Calculated properties

Crystal; Case; Theory; Remark; Result
a-Fe0.68Al0.07B0.07P0.18; -; r2SCAN meta-GGA; a learned potential made the glass; "mass per unit volume 6.654 g/cc; mean coordination number 11.935; mean bond length ⟨d⟩ 2.528 Å; formation energy per atom (E_form) -0.114 eV/atom"
melt-quenched amorphous hafnium lanthanum aluminum oxynitride (La/(Hf+La+Al) = 0.34, Al/(Hf+La+Al) = 0.16, N/(N+O) = 0.21); -; r2SCAN+rVV10; a learned potential made the glass; "high-frequency dielectric constant 4.62; ε_static 22.5"
melt-quenched amorphous In0.59Sn0.23Si0.18O1.705; -; r2SCAN with HSE06's shift; a learned potential made the glass; n(633 nm) 1.993
amorphous Mg36Al35Hf29 oxide; -; r2SCAN+rVV10; a learned potential made the glass; volumetric mass density 5.46 g/cc
a-Fe0.72Nb0.16B0.12; -; r2SCAN meta-GGA; a learned potential made the glass; "harmonic phonon specific heat at 100 K 0.220 J g⁻¹ K⁻¹; harmonic phonon specific heat at 150 K 0.303 J g⁻¹ K⁻¹; harmonic phonon specific heat at 200 K 0.349 J g⁻¹ K⁻¹; harmonic phonon specific heat at 250 K 0.376 J g⁻¹ K⁻¹; harmonic phonon specific heat at 300 K 0.394 J g⁻¹ K⁻¹; harmonic phonon specific heat at 400 K 0.413 J g⁻¹ K⁻¹"
melt-quenched amorphous silicon boron oxynitride (B/(Si+B) = 0.22, N/(N+O) = 0.43); -; r2SCAN+rVV10; a learned potential made the glass; "average Born effective charge of B 2.13 e; average Born effective charge of N -2.12 e; average Born effective charge of O -1.76 e; average Born effective charge of Si 3.22 e"
melt-quenched amorphous As0.3Sb0.24Te0.26Se0.2; -; r2SCAN+rVV10; a learned potential made the glass; "average Born effective charge of As 0.40 e; average Born effective charge of Sb 3.13 e; average Born effective charge of Se -2.25 e; average Born effective charge of Te -1.49 e"
melt-quenched amorphous silicon yttrium magnesium oxynitride (Y/(Si+Y+Mg) = 0.14, Mg/(Si+Y+Mg) = 0.06, N/(N+O) = 0.5); -; r2SCAN+rVV10; a learned potential made the glass; "harmonic phonon specific heat at 100 K 0.201 J g⁻¹ K⁻¹; harmonic phonon specific heat at 150 K 0.336 J g⁻¹ K⁻¹; harmonic phonon specific heat at 200 K 0.453 J g⁻¹ K⁻¹; harmonic phonon specific heat at 250 K 0.553 J g⁻¹ K⁻¹; harmonic phonon specific heat at 300 K 0.636 J g⁻¹ K⁻¹; harmonic phonon specific heat at 400 K 0.759 J g⁻¹ K⁻¹"
melt-quenched amorphous Hf–O (33.3 at.% Hf and 66.7 at.% O); electrons trapped by the film itself; HSE06 hybrid DFT; "this method missed its lab check; a learned potential made the glass; often inside a band"; standard deviation over sites of the vertical charge transition level above the VBM, charge -1 to -2 0.11 eV
amorphous In84W16 oxide; -; r2SCAN+rVV10; a learned potential made the glass; "mass per unit volume 7.014 g/cc; Young's modulus E 95.434 GPa; ⟨CN_cation⟩ 5.728; mean bond length ⟨d⟩ 2.120 Å; formation energy per atom (E_form) -1.894 eV/atom"
melt-quenched amorphous silicon lanthanum scandium oxynitride (La/(Si+La+Sc) = 0.36, Sc/(Si+La+Sc) = 0.25, N/(N+O) = 0.3); -; a learned potential; -; "density (d) 4.560 g/cc; atomic density (N) 71.595 atoms/nm³; ⟨CN_cation⟩ 5.559"
melt-quenched amorphous Al0.34Ti0.13Te0.53O1.83; -; r2SCAN+rVV10; a learned potential made the glass; volumetric mass density 4.67 g/cc